We ran HSE06 ΔSCF on r²SCAN geometries on the nitrogen-oxygen pair (NS–OS) in molybdenite (MoS2) (P63/mmc, #194) (2H polytype, at the measured lattice, charge -1, atom: O with 3 Mo at 2.08 Å and 1 N at 2.39 Å, part of the defect) (remark: such values missed their lab check) and found that its O 1s XPS chemical shift vs. O on the S site (q = 0) is -0.69 eV.
When Hg on Zr's site in monoclinic ZrO2 (P21/c) (charge -2, atom: O with 2 Zr at 1.97 to 2.08 Å and 1 Hg at 2.22 Å, 2.2 Å from the defect) is calculated with r²SCAN ΔSCF (remark: such values missed their lab check), the oxygen 1s core-electron binding energy minus its value at the same site in the defect-free lattice is -0.80 eV, the O 1s core-level shift with respect to the site-averaged pristine bulk value is -1.02 eV, the O 1s initial-state CLS vs. the equivalent site in defect-free bulk is -0.60 eV and the final-state term of the O 1s CLS (referenced to the equivalent site in the defect-free bulk) is -0.20 eV.
We ran PBEsol ΔSCF on HSE06 geometries on an O atom (bonded to 4 Hf at 2.10 to 2.27 Å; 5.4 Å into the orthorhombic HfO2 from the interface) in a stack of orthorhombic HfO2(100) film on an amorphous Al2O3 substrate (remark: atoms' shifts narrowly missed their lab check; one small model of the interface) and found that its O 1s core-level shift (CLS) from the average BE inside the orthorhombic HfO2 layer is 0.23 eV, its initial-state part of the O 1s shift (relative to the mean line inside the orthorhombic HfO2) is 0.20 eV and its final-state (screening) part of the O 1s shift (relative to the mean line inside the orthorhombic HfO2) is 0.03 eV.
We ran HSE06 ΔSCF on r²SCAN geometries on an O atom (neighbours Ga at 1.86 Å (which has 4 O), Zn at 1.86 Å (4 O), In at 2.18 Å (6 O)) in amorphous phase of In-Ga-Zn-O with 3:1:2 cation stoichiometry (quenched sample no. 6, free of defects) (remark: not checked against measurements; a learned potential made the glass) and found that its core-electron binding energy shift ΔCEBE of O 1s from the O mean in the defect-free film is 0.03 eV.
We ran r²SCAN ΔSCF on an O atom (neighbours Ga at 1.83 Å (which has 4 O), Zn at 2.03 Å (4 O), In at 2.17 Å (5 O)) in low-density a-InGaZnO4 (ρ = 4.75 g/cm³) (quenched sample no. 7, free of defects) (remark: not checked against measurements; a learned potential made the glass) and found that its core-electron binding energy shift ΔCEBE of O 1s from the O mean in the defect-free film is 0.06 eV.
When an O atom (in ClMoO2; bonded to Mo, and to Cu of the surface; one of 2 alike) of the adsorbed product of the step MoO2Cl2 → MoO2Cl* + Cl* on clean Cu(111) surface (coverage 1.14 × 10¹⁴ cm⁻²) is calculated with RPBE ΔSCF on r²SCAN+rVV10 geometries (remark: not checked against measurements; the product may have lower forms), the O 1s binding energy shift relative to O bonded to Mo in gas-phase MoO2Cl2 (work function of the adsorbate-free surface added) is -3.55 eV.
When an O atom (in C9H17HfN2O3; bonded to 2 O) of the adsorbed product of the step O-Hf(C5H5)(NMe2)2* + O3 → O-Hf(NMe2)2(C5H5O3)* (earlier: HfCp(NMe2)3 binds at O-H and loses NMe2 as HNMe2) on hydroxylated monoclinic HfO2(-111), with 2.3 terminal OH and 2.3 bridging OH per nm² (coverage 0.76 per nm²) is calculated with r²SCAN ΔSCF on r²SCAN+rVV10 geometries (remark: not checked against measurements; the product may have lower forms; less sure, as electrons probably drifted into a level that the hole pulls down), the core-level O 1s binding-energy shift (relative to O bonded to 2 O in gaseous O3) is -7.77 eV and the final-state (screening) part of the O 1s shift (relative to O bonded to 2 O in gaseous O3) is -2.57 eV.
We ran r²SCAN ΔSCF on HSE06 geometries on an O atom (bonded to 3 Hf at 2.08 to 2.16 Å; 4.3 Å into the amorphous HfO2 from the SiO2/HfO2 interface nearest the channel's upper face) in a stack of HfO2/SiO2 on Si0.75Ge0.25(001) strained to Si (remark: atoms' shifts narrowly missed their lab check; one small model of the interface; the alloy is an ordered stand-in; a final state kept from drawing electrons into an empty level; includes this model's interface dipole) and found that its shift in oxygen 1s binding energy from the average for atoms inside the amorphous SiO2 layer atop the channel is -1.67 eV.
When an O atom (neighbours Ga at 1.81 Å (which has 4 O), Ga at 1.87 Å (4 O), Zn at 1.99 Å (4 O); 3.89 Å from the defect) at interstitial H (charge -1; as H on metal; nearest metals Zn at 1.6 Å, Zn at 1.7 Å, Zn at 2.9 Å, Ga at 3.2 Å and In at 3.5 Å) in amorphous phase of In-Ga-Zn-O with 1:1:4 cation stoichiometry is calculated with r²SCAN ΔSCF (remark: not checked against measurements; a learned potential made the glass; usually not the lowest form at this charge; includes a lasting rearrangement of the glass; without the cell's charged background, about 0.2 eV higher per unit of positive charge), the core-electron binding energy shift ΔCEBE of O 1s from the O mean in the defect-free film is 0.82 eV.
We ran r²SCAN ΔSCF on an O atom (bonded to 2 Hf at 2.02 to 2.05 Å and 1 W at 2.05 Å; 1.9 Å into the monoclinic HfO2(010) from the electrode's outer plane) in a stack of monoclinic HfO2(010) between W(110) electrodes with 5.6 more O per nm² (remark: atoms' shifts narrowly missed their lab check; one small model of the interface; the shift's zero is unsure by a few tenths of an eV) and found that its core-level shift (CLS) of O 1s from its mean binding energy in (010)-oriented monoclinic HfO2 between 3 and 5.5 Å from the metal is -0.26 eV.
We ran PBEsol ΔSCF on r²SCAN+rVV10 geometries on an O atom (bonded to C and Al, and to Ti of the surface) of intact adsorbed AlMe2(OiPr) on clean TiN(100) slab (coverage 0.86 × 10¹⁴ cm⁻²) (remark: not checked against measurements; the hole is probably overscreened in this small cell) and found that its core-level O 1s binding-energy shift (relative to O bonded to C and Al in gaseous AlMe2(OiPr), after adding the adsorbate-free surface's work function) is -1.60 eV.
We ran HSE06 ΔSCF on r²SCAN geometries on an O atom (of a hydroxyl; neighbours Zn at 2.04 Å (which has 5 O), Zn at 2.05 Å (4 O), Ga at 2.11 Å (5 O); H at 0.974 Å; 0.97 Å from the defect) at interstitial H (charge -1; as a hydroxyl; nearest metals Zn at 2.5 Å, Zn at 2.6 Å, Zn at 2.7 Å, Ga at 2.8 Å and Ga at 2.8 Å) in amorphous phase of In-Ga-Zn-O with 1:3:6 cation stoichiometry (remark: a learned potential made the glass; metals trap two of the electrons, and in HSE06 such forms are almost never as stable as charge +1; without the cell's charged background, about 0.2 eV higher per unit of positive charge) and found that its core-electron binding energy shift ΔCEBE of O 1s from the O mean in the defect-free film is 1.48 eV.
When an O atom (bonded to 1 Al at 1.84 Å and 3 Zr at 2.06 to 2.65 Å; 2.4 Å from the defect's centre; 0.6 Å into the amorphous ZrO2 from the interface) at an O vacancy (charge 0; 1.7 Å into the amorphous ZrO2 from the interface) in a stack of amorphous Al2O3 capped with amorphous ZrO2 is calculated with r²SCAN ΔSCF on HSE06 geometries (remark: atoms' shifts narrowly missed their lab check; one small model of the interface), the ΔEB(O 1s) referenced to the average line position inside the a-ZrO2 layer without the defect is 0.47 eV.
We ran LAK ΔSCF on r²SCAN geometries on an O atom (neighbours Zn at 1.92 Å (which has 4 O), Zn at 1.94 Å (3 O), Zn at 2.05 Å (4 O), In at 2.14 Å (6 O); 2.52 Å from the defect) at an O vacancy (charge 0; the missing O was bonded to 2 In and 2 Zn; nearest metals Zn at 1.7 Å, In at 1.8 Å, In at 2.1 Å, Zn at 2.9 Å and Zn at 3.5 Å) in amorphous In-Zn oxide (In:Zn = 1:2) (remark: not checked against measurements; a learned potential made the glass; it may ionize in a larger cell) and found that its core-electron binding energy shift ΔCEBE of O 1s from the O mean in the defect-free film is 0.06 eV.
We ran HSE06 ΔSCF on r²SCAN geometries on the O atom (of those within 4 Å) whose 1s level changes most at an O vacancy holding one H (charge -1; with two electrons trapped on metals) in amorphous phase of In-Ga-Zn-O with 2:3:1 cation stoichiometry (remark: not checked against measurements; a learned potential made the glass; without the cell's charged background, about 0.2 eV higher per unit of positive charge; most sites may ionize in a larger cell; some sites include a lasting rearrangement of the glass; most sites are probably less stable than at charge +1) and found that its site-averaged O 1s CLS (6 sites, site BE minus mean O BE in the defect-free film) is -0.27 eV, its shift in O 1s core-electron binding energy (ΔCEBE) from the O average of the film without defects, minimum of 6 sites is -0.72 eV and its maximum ΔEB(O 1s) over 6 sites, referenced to the mean for O in the defect-free film is 0.48 eV.
We ran r²SCAN ΔSCF on r²SCAN+rVV10 geometries on an O atom (in a molecule with no bond to the surface; bonded to P) of intact adsorbed BuPO3H2 on amorphous SiO2 with 4.1 Si-CH3 per nm² (coverage 0.69 per nm²) (remark: not checked against measurements; one small patch, and a learned potential made the glass) and found that its core-level O 1s binding-energy shift (relative to O bonded to P in gaseous BuPO3H2) is -1.31 eV, its initial-state part of the O 1s shift (relative to O bonded to P in gaseous BuPO3H2) is -0.37 eV and its final-state (screening) part of the O 1s shift (relative to O bonded to P in gaseous BuPO3H2) is -0.94 eV.